InGaAsP (R3m, #160), (11-20) slab
functional: DFT-r2SCAN
ionization potential (IP): 5.13 eV

Mg4Te3Se (P-4m2, #115), (114) slab
functional: DFT-r2SCAN
ionization potential (IP): 6.11 eV

Sc2GeTe4 (C2/m, #12), (100) slab
functional: DFT-r2SCAN
ionization potential (IP): 4.99 eV

CuGaTeS (Cc, #9), (010) slab
functional: DFT-r2SCAN
ionization potential (IP): 5.18 eV

cotunnite-type SrH2 (Pnma, #62), (102) slab
functional: r²SCAN+rVV10
ionization potential (IP): 5.13 eV

V5S8 (C2/m), (11-1) surface
functional: DFT-r2SCAN
ionization potential (IP): 5.52 eV

Rb3CuTe2 (R-3c, #167), (11-20) slab
functional: r²SCAN+rVV10
ionization potential (IP): 3.03 eV

La6TcO12 (R-3, #148), (21-31) slab
functional: DFT-r2SCAN
ionization potential (IP): 4.22 eV

HgAuTeF (P21/m, #11), (101) slab
functional: DFT-r2SCAN
ionization potential (IP): 5.84 eV

NiSnO3 (R-3, #148), (0001) slab
functional: r²SCAN+U
ionization potential (IP): 5.98 eV

Sr3N2 (Ia-3, #206), (111) slab
functional: r²SCAN+rVV10
ionization potential (IP): 2.27 eV

Ba3FeTa2O9 (P-3m1, #164), (0001) slab
functional: DFT-r2SCAN
ionization potential (IP): 2.17 eV

cryolite-type Na3InF6, (011) slab
functional: DFT-r2SCAN
ionization potential (IP): 7.80 eV

Al2(CN2)3 (R-3c, #167), (01-12) slab
functional: r²SCAN+rVV10
ionization potential (IP): 6.83 eV

GeAsN3 (P21, #4), (20-1) slab
functional: DFT-r2SCAN
ionization potential (IP): 5.19 eV

Mg2GeO4 (Fd-3m), (100) surface
functional: DFT-r2SCAN
ionization potential (IP): 7.69 eV

MgZnSeS (P3m1, #156), (11-20) slab
functional: DFT-r2SCAN
ionization potential (IP): 6.18 eV

K3TbCl6 (P21/c, #14), (10-2) slab
functional: DFT-r2SCAN
remark: 4f levels left out
ionization potential (IP): 6.51 eV

Mg2ZnO3 (Immm), (130) surface
functional: DFT-r2SCAN
ionization potential (IP): 5.03 eV

monoclinic Li2SnO3 (C2/c), (001) surface
functional: DFT-r2SCAN
ionization potential (IP): 4.89 eV

HfGeTe3 (Pnma), (001) surface
functional: r²SCAN+rVV10
ionization potential (IP): 4.78 eV

CuZnGaSe3 (Cm), (010) surface
functional: DFT-r2SCAN
ionization potential (IP): 5.28 eV

AgPN2 (I-42d), (100) surface
functional: DFT-r2SCAN
ionization potential (IP): 5.48 eV

ZrRhSb (F-43m), (110) surface
functional: DFT-r2SCAN
ionization potential (IP): 4.09 eV

InGeSe3 (R-3, #148), (0001) slab
functional: r²SCAN+rVV10
ionization potential (IP): 6.13 eV

Mg2HgF6 (P42/mnm), (110) surface
functional: DFT-r2SCAN
ionization potential (IP): 8.32 eV

Cs4ZnP2 (R-3m), (0001) surface
functional: r²SCAN+U
ionization potential (IP): 1.91 eV

Ho2GeBr2 (R-3m, #166), (0001) slab
functional: r²SCAN+rVV10
remark: 4f levels left out
ionization potential (IP): 4.60 eV

LiGdTe2 (R-3m, #166), (0001) slab
functional: DFT-r2SCAN
ionization potential (IP): 4.38 eV

SrDy2O4 (Pnma, #62), (001) slab
functional: DFT-r2SCAN
remark: 4f levels left out
ionization potential (IP): 5.36 eV

β-ZnP2 (P21/c, #14), (100) slab
functional: r²SCAN+rVV10
ionization potential (IP): 4.60 eV

Zn4TeS3 (R3m), (11-20) surface
functional: r²SCAN+rVV10
ionization potential (IP): 5.40 eV